At the GGA-PBEsol level, Ca-Nb co-doped wurtzite GaN with 8.33% Ca and 4.17% Nb on the cation sites (stress-free, one quasi-random Ga42Ca4Nb2N48 cell, uniform polarization reversal through the layered hexagonal structure) (remark: the same calculation in r2SCAN+rVV10 missed its lab check; real films switch at far lower fields) shows an intrinsic E_c from the steepest slope of the path (forward) of 31.1 MV/cm and an ideal coercive field from the steepest point of the switching energy profile, backward of 32.1 MV/cm.

At the GGA-PBEsol level, Pca2₁ Hf₀.₅Zr₀.₅O₂ with 3.12% Y on cation sites and 1.56% F on anion sites (stress-free, one quasi-random Zr16Hf15YO63F cell, uniform polarization reversal with the polar and spacer layers swapping roles) (remark: not checked against measurements) shows a ΔE between final and initial polarization states, E_final − E_initial, with dopants kept on their original sites of 16.1 meV per formula unit and a switched charge density along c divided by two (P_s) of 52.9 μC cm⁻².

According to r2SCAN-D4/SMD//B3LYP-D4 with no outer waters, the aqueous 1:1 reaction between [TiO(OH)₄]²⁻ and neutral C₄H₆O₅ yielding [Ti(C₄H₃O₅)(OH)₃]²⁻ with loss of 2 H₂O (ligand, in any protonation state: L-malate) (remark: not checked against measurements, and ωB97M-V/SMD's mean absolute error on binding constants is 9.3 log units) has a decimal logarithm of the equilibrium constant K at 25 °C of 26.4.

At the harmonic transition-state theory on rev-vdW-DF2 level, the reaction Ru(acac)2(CO)2* → Ru(acac)(CO)2* + acac* on Ru/Si-terminated CsCl-type RuSi(110) (acac: acetylacetonate) (remark: this method missed its lab check on barriers; DFT didn't follow the whole path) shows a decadic logarithm of the forward rate coefficient in s⁻¹ at 400 °C of 7.7.

At the GGA-PBEsol level, tin replacing platinum at the 60-degree (1/2)⟨110⟩ dislocation in Pt (space group Fm3̄m) (Burgers vector 1/2⟨110⟩, line along ⟨110⟩, glide plane (111), one defect per 8.3 Å of line) shows a d_NN(Sn) at the dislocation core of 2.68 angstrom, a Loewdin partial charge of the tin atom at the dislocation core of -0.20 e, a distance r from the core center, most stable site of 2.2 angstrom and an excess Voronoi volume of its most stable site in the clean dislocation core of 7.7 %.

According to ωB97M-V//r2SCAN+rVV10, the reaction O-SnBr3* + H2O → O-SnBr2(OH)* + HBr (co-reactant's ligand exchange; following O-H* + SnBr4 → O-SnBr3* + HBr; the grafted Sn is bonded to one O and one OH of the surface) on hydroxylated bixbyite In₂O₃(111) (3.4 bridging OH nm⁻²) (1.78 nm² cell) (remark: r2SCAN+rVV10 missed its lab check on barriers; a higher saddle may lie on the way; a lower path may exist; the barrier may be largely the molecule's release from another site) has an E_a from the adsorbed state of 1.50 eV, an energy of the transition state above the separated reactants of 0.44 eV, a reverse activation energy from the adsorbed products of 0.02 eV and an overall activation energy, largest rise from any state to a later one, with desorption included of 1.77 eV.

At the r2SCAN+rVV10 level, the reaction SiH4(g) → SiH3* + H* (dissociative adsorption; SiH3 goes to the As atom and H to the In atom) at a threefold atom at the trench's edge and the dimer atom that it bears (bare In and bare As) on clean InAs(001)-β2(2×4) (2.96 nm² cell) shows a Si–As distance for the bond formed in the reaction, in the product of 2.34 angstrom and a H–In distance for the bond formed in the reaction, in the product of 1.73 angstrom.

At the r²SCAN level, an extra V atom in amorphous W2C (relaxed from the largest voids, mean over sites) (remark: this method missed its lab check; a learned potential made the glass; the glass settled further at some sites; single hops understate the barrier to diffusion) shows a lowest single-hop migration barrier of 1.81 eV and a solution energy at the easiest hop's saddle against bulk V of 1.32 eV.

At the r2SCAN+rVV10 level, tetragonal (P42/nmc) ZrO2 (clamped to the polar phase's (101) plane at 0% biaxial strain, in its own lowest orientation) shows a d_mean(Zr), bond length of 2.153 angstrom and a d_mean(O), bond length of 2.153 angstrom.

At the ωB97M-V/SMD//B3LYP-D4 level, the fifth transition state in the aqueous cleavage of the Si-O bond of Si(NH2)2(OH)-OSiH3 (a cluster model of silicon oxynitride) by water (helped by NH3) (3 further explicit waters, etchant at 1 mol/L, associative path; at this point: Si-O forms) shows a Si-O WBO (bond to leaving group) of 0.65, an intrinsic atomic orbital (IAO) charge on the Si center of 1.83 e, a leaving-oxygen IAO charge of -1.02 e and a Wiberg bond order of the Si–O bond being formed of 0.11.

According to r2SCAN + Landauer transport, Zn at the Σ5 (310)[001] symmetric tilt grain boundary in fcc Ir (substituting for Ir, 1.07 solute atoms per nm²) (remark: this method missed its lab check on pure metals' clean boundaries; may not be converged) has an increase in resistance-area product over the clean boundary of 0.001 fΩ m², a specific resistance of 0.790 fΩ m², a mean electron reflection probability of 61.8 % and a G/A (Landauer) of 0.7819 ×10¹⁵ S/m².

At the r²SCAN level, an O vacancy paired with a Sc substitutional on Mg in MgO (space group Fm3̄m) (in its lowest form at each charge) (remark: not checked against measurements) shows a V_rel (q = 0) of 7.7 Å^3.

At the r2SCAN+rVV10 level, the reaction H* + H* → H2(g) (recombinative desorption) at two bonded surface atoms (Ga-H and As-H) on otherwise clean (110)-oriented In₀.₅Ga₀.₅As surface (1.46 nm² cell) (remark: one random arrangement of the alloy) shows a Bader charge of reacting As (TS) of -0.57 e and a Bader charge of reacting Ga (TS) of 0.78 e.

At the RPBE//rev-vdW-DF2 level, the reaction Si3H8* → SiH3SiHSiH3* + H* on Si-terminated PtSi(011) (axes b < a < c) precovered with 5.1 F per nm² (1.58 nm² cell) (remark: not checked against measurements; it may split as it lands) shows a ΔE_r (each adsorbed species calculated separately) of 0.42 eV.

At the ωB97X-D3(BJ) level, the gas-phase reaction (C5H5)Rh(CH2CHCHCH2) + HCl → Rh(CH₂CHCHCH₂)Cl + cyclopentadiene shows a r(Rh–C) of the reacting bond in the first reactant of 2.20 angstrom, a BO_Mayer(Rh–C) of the reacting bond in reactant 1 of 1.89, a Hirshfeld partial charge on the Rh atom of the first reactant of 0.34 e, a second reactant's reacting H–Cl bond length of 1.28 angstrom and a second-reactant Mayer bond order for the H–Cl bond that undergoes reaction of 0.99.

At the optB86b-vdW on r2SCAN geometries level, an Ir substitutional on N in VN (space group P6̄m2) (remark: not checked against measurements; may not be converged with the cell's size) shows a solution energy of Ir relative to bulk Ir and N₂ of 9.97 eV.

At the HSE06 on r2SCAN geometries level, a Zn atom (bonded to 4 O; 3.74 Å from the defect) at interstitial H (charge -1; as a hydroxyl; nearest metals Zn at 2.4 Å, Zn at 2.5 Å, Ga at 2.6 Å, Ga at 2.8 Å and Zn at 3.0 Å) in amorphous Ga-Zn-O with Ga:Zn = 1:1 (remark: such values missed their lab check; a learned potential made the glass; metals trap two of the electrons; includes a lasting rearrangement of the glass) shows a nuclear quadrupole coupling constant C_Q of ⁶⁷Zn of 17.1 MHz.

At the transition-state theory on RPBE//r2SCAN+rVV10 level, the etch step (*Ge)3GeH + N2O(g) → (*Ge)2GeH-O-*Ge + N2(g) (N2O inserting O into the Ge-Ge back bond) on Ge(111), with one H on each top Ge atom (1.25 nm² cell) (remark: r2SCAN+rVV10 missed its lab check on barriers; a lower path may exist) shows a log base 10 of the number of barrier crossings per second per open site from the gas at 25 °C and 1 Torr of -35.4, a log base 10 of the number of barrier crossings per second per open site from the gas at 250 °C and 1 Torr of -18.6 and a log base 10 of the number of barrier crossings per second per open site from the gas at 600 °C and 1 Torr of -9.5.

According to r²SCAN, a Ga atom (neighbours O at 1.87, 1.89, 1.95 and 2.00 Å; nearest metal Ga at 2.68 Å; 3.56 Å from the defect) at an O vacancy holding one H (charge 0; as H on metal; the missing O was bonded to 1 Ga and 3 Zn; nearest metals Zn at 1.5 Å, Ga at 2.0 Å, Zn at 2.5 Å, Ga at 3.1 Å and Zn at 3.1 Å) in amorphous phase of In-Ga-Zn-O with 1:3:6 cation stoichiometry (remark: not checked against measurements; a learned potential made the glass; this method's Ga and In couplings were 30 to 70% too small in two measured radicals; the isotropic part lacks core polarization; this form is never the stable one in HSE06) has a ⁶⁹Ga isotropic hyperfine coupling constant of 330 MHz, a ⁶⁹Ga hyperfine tensor principal component with the smallest absolute value of 298 MHz, a ⁶⁹Ga hyperfine principal value (intermediate in magnitude) of 301 MHz and a ⁶⁹Ga HFC tensor principal value of greatest magnitude of 390 MHz.

According to rev-vdW-DF2//r2SCAN+rVV10, the etch step (*N)(*O)2SiF + HF(g) + H2O(g) → (*N)(*O)SiF2 + *OH + H2O(g) (HF breaking the Si-O back bond, with H2O as the proton's relay) on a-Si₂N₂O (1.7 NH₂ nm⁻², 3.4 OH nm⁻², 3.4 NH nm⁻²) (at the Si that starts bonded to F at 1.59, O at 1.62, O at 1.62 and N at 1.70 Å, whose 1.62 Å bond breaks, 1.18 nm² cell) (remark: not checked against measurements; its edge-sharing tetrahedra may be unusually reactive; one patch of a glass that a learned potential made; one site of one small amorphous model; the surface is metastable, as it has a lower form) has a ΔE_rxn with reactants and products at infinite separation of -0.06 eV and a reaction energy ΔE_r (free reactants to adsorbed products, desorption excluded) of -0.64 eV.

According to HSE06-D3(BJ)//r2SCAN+rVV10 with a ωB97M-V cluster correction, the etch step (*N)2(*NH)SiF + CF4(g) → (*N)2SiF2 + *NH(CF3) (CF4 breaking the Si-N back bond (to *NH)) on β-Si3N4(0001) with 6.0 F and 6.0 NH per nm² (1.50 nm² cell) (remark: r2SCAN+rVV10 missed its lab check on barriers; a structure isn't fully relaxed) has an E_a (from the adsorbed state) of 5.01 eV, a ΔE_TS vs. isolated reactants of 4.83 eV, an activation barrier in the backward direction from an intermediate of 2.02 eV and an overall energy barrier (largest rise from any state to a later one) of 5.01 eV.

According to HISS, N in an interstitial position in ordered Hf₀.₅Zr₀.₅O₂ (space group Pc) (net spin 0 μB at charge -1 and 1 μB at charge -2) (remark: one charge is never the lowest (negative U); the host also self-traps holes; such values missed their lab check) has a photon energy of vertical emission on hole capture at charge -2, if radiative of 1.54 eV.

At the LC-ωPBE-D3(BJ)/SMD//B3LYP-D4 level, the aqueous cleavage of the Si-O bond of Si(OSi(OH)3)F2-OSi(OH)3 (a cluster model of SiO2) by H3PO4 (3 further explicit waters, etchant at 1 mol/L, associative path) (remark: this method missed its lab check) shows a relative Gibbs energy of the pre-reactive complex (25 °C, separated reactants as zero) of 13.0 kJ mol⁻¹ and a free energy of the adduct intermediate relative to the isolated reactants at 25 °C of 6.4 kJ mol⁻¹.

At the ωB97X-D3(BJ) level, vapor-phase SiF₂ insertion into a bond of W(CH₃)₆ producing W(SiF₂CH₃)(CH₃)₅ shows a partial charge on the product's tungsten atom (Hirshfeld scheme) of 0.53 e and a partial charge on the product's silicon atom (Hirshfeld scheme) of 0.37 e.